According to r²SCAN, B3 In1 N4 (P-43m) (-1% biaxial strain parallel to (111)) has a strain energy of 2.890 meV atom⁻¹ and an average in-plane stress (σxx + σyy)/2 (tensile > 0) of -5.338 GPa.
According to SevenNet-l3i5+D3(BJ) (machine-learned potential), Al2 Ga1 N4 Sc1 (Cm) (uniaxial strain ∥ [001]: -3%) has a strain energy of 6.592 meV atom⁻¹ and a uniaxial stress σ (positive in tension) of -5.923 GPa.
At the PET-MAD-S 1.6 (machine-learned potential) level, cristobalite-type aluminum phosphate (I-4) (+2.25% uniaxial deformation along [100], cell otherwise fixed) shows a strain energy of 1.884 meV atom⁻¹ and a uniaxial stress σ (positive in tension) of 1.709 GPa.
At the r²SCAN level, Ag2GaBSSe3 (P1) (+1% biaxial strain in the (001) plane) shows a strain energy of 0.870 meV atom⁻¹ and an average in-plane stress (σxx + σyy)/2 (tensile > 0) of 0.650 GPa.
At the PET-OMat-S (machine-learned potential) level, Co3 Ga4 Mn1 (P4/mmm) (uniaxial strain ∥ [001]: +2%) (remark: doubtful: it relaxed to a cell whose proportions differ from the given one's by over 8%) shows a strain energy of 1.108 meV atom⁻¹ and a uniaxial stress σ (positive in tension) of 1.500 GPa.
According to r²SCAN, As3 Be1 Cd1 Sb1 Sn2 (Cm) (-3.6% biaxial strain parallel to (001)) has a strain energy of 20.21 meV atom⁻¹ and an average in-plane stress (σxx + σyy)/2 (tensile > 0) of -3.545 GPa.
At the r²SCAN level, Mg3BN3 (P4/mmm) (-1.2% uniaxial strain along [110]) shows a strain energy of 0.800 meV atom⁻¹ and a uniaxial stress σ (positive in tension) of -1.917 GPa.
According to GGA-PBEsol, LiAgGa2S4 (I-42m) (+1.2% biaxial strain in the (001) plane) has a strain energy of 1.434 meV atom⁻¹ and an average in-plane stress (σxx + σyy)/2 (tensile > 0) of 0.976 GPa.
According to SevenNet-0+D3(BJ) (machine-learned potential), dehydroxylated pyrophyllite (Al2Si4O11) (P-1) (+2.25% biaxial strain parallel to (001)) has a strain energy of 12.05 meV atom⁻¹ and an average in-plane stress (σxx + σyy)/2 (tensile > 0) of 6.710 GPa.
According to PET-MAD-S 1.6 (machine-learned potential), Al7P2As3Sb2 (R3m) (-3% biaxial strain in the (10-10) plane) has a strain energy of 18.61 meV atom⁻¹ and an average in-plane stress (σxx + σyy)/2 (tensile > 0) of -4.274 GPa.
At the PET-OMAD-S (machine-learned potential) level, Ta1 W3 (Immm) (+2% biaxial strain parallel to (001)) shows a strain energy of 15.12 meV atom⁻¹ and an average in-plane stress (σxx + σyy)/2 (tensile > 0) of 7.337 GPa.
At the r²SCAN level, ringwoodite (magnesium orthosilicate) (-2.4% biaxial strain parallel to (001)) shows a strain energy of 13.86 meV atom⁻¹ and an average in-plane stress (σxx + σyy)/2 (tensile > 0) of -10.35 GPa.
At the GGA-PBEsol level, B1 Ga1 P2 (P-4m2) (+2.4% biaxial strain parallel to (110)) shows a strain energy of 11.70 meV atom⁻¹ and an average in-plane stress (σxx + σyy)/2 (tensile > 0) of 4.938 GPa.
At the PET-OMat-S (machine-learned potential) level, ordered Sc0.75Al0.25N (R-3m) (+1% biaxial strain parallel to (0001)) shows a strain energy of 3.158 meV atom⁻¹ and an average in-plane stress (σxx + σyy)/2 (tensile > 0) of 4.636 GPa.
According to r2SCAN+D3(BJ), S1 Se2 (C2) (ε_biax = +2.4% in the (010) plane, all other strains zero) has a strain energy of 6.485 meV atom⁻¹ and an average in-plane stress (σxx + σyy)/2 (tensile > 0) of 1.673 GPa.
At the PET-MAD-S 1.6 (machine-learned potential) level, Cu1 Sc1 Si1 (P63/mmc) (-1.6% biaxial strain parallel to (0001)) shows a strain energy of 5.868 meV atom⁻¹ and an average in-plane stress (σxx + σyy)/2 (tensile > 0) of -3.783 GPa.